formula  case  functional  remark  result
isolated neutral N–Sr diatomic system  lowest electronic state found, the interaction energy over the bare nuclei's repulsion  scalar-relativistic r2SCAN  not checked against measurements  screening function φ(0.45 Å) 0.0917; screening function φ(0.5 Å) 0.0758; screening function φ(0.6 Å) 0.0532; screening function φ(0.7 Å) 0.0372; screening function φ(0.8 Å) 0.0252; screening function φ(0.9 Å) 0.0167
isolated neutral Mo–Te diatomic system  lowest electronic state found, the interaction energy over the bare nuclei's repulsion  scalar-relativistic r2SCAN  not checked against measurements  screening function φ(0.8 Å) 0.0158; screening function φ(0.9 Å) 0.0112; screening function φ(1 Å) 0.00818; screening function φ(1.1 Å) 0.00601; screening function φ(1.2 Å) 0.00440; screening function φ(1.3 Å) 0.00320
isolated neutral Ni–In diatomic system  lowest electronic state found, the interaction energy over the bare nuclei's repulsion  scalar-relativistic r2SCAN  not checked against measurements  screening function φ(0.7 Å) 0.0222; screening function φ(0.8 Å) 0.0154; screening function φ(0.9 Å) 0.0109; screening function φ(1 Å) 0.00772; screening function φ(1.1 Å) 0.00540; screening function φ(1.2 Å) 0.00372
isolated neutral Na–Ca diatomic system  lowest electronic state found, the interaction energy over the bare nuclei's repulsion  scalar-relativistic r2SCAN  not checked against measurements  screening function φ(1.5 Å) 0.00504; screening function φ(1.6 Å) 0.00390; screening function φ(1.8 Å) 0.00248; screening function φ(2 Å) 0.00169; screening function φ(2.2 Å) 0.00119; screening function φ(2.4 Å) 0.000843
isolated neutral Be–Nb diatomic system  lowest electronic state found, the interaction energy over the bare nuclei's repulsion  scalar-relativistic r2SCAN  not checked against measurements  screening function φ(0.1 Å) 0.474; screening function φ(0.125 Å) 0.408; screening function φ(0.15 Å) 0.354; screening function φ(0.2 Å) 0.275; screening function φ(0.25 Å) 0.223; screening function φ(0.3 Å) 0.184
isolated neutral Mo–Xe diatomic system  lowest electronic state found, the interaction energy over the bare nuclei's repulsion  scalar-relativistic r2SCAN  not checked against measurements  screening function φ(2.4 Å) 0.000123; screening function φ(2.6 Å) 6.4e-05; screening function φ(2.8 Å) 3.27e-05; screening function φ(3 Å) 1.59e-05; screening function φ(3.25 Å) 5.28e-06; screening function φ(3.5 Å) 2.87e-07
isolated neutral Ca–Rb diatomic system  lowest electronic state found, the interaction energy over the bare nuclei's repulsion  scalar-relativistic r2SCAN  not checked against measurements  screening function φ(3.25 Å) 0.000114; screening function φ(3.5 Å) 2.96e-05; screening function φ(3.75 Å) -3.8e-05
isolated neutral Hf–Ir diatomic system  lowest electronic state found, the interaction energy over the bare nuclei's repulsion  scalar-relativistic r2SCAN  not checked against measurements  screening function φ(1 Å) 0.00339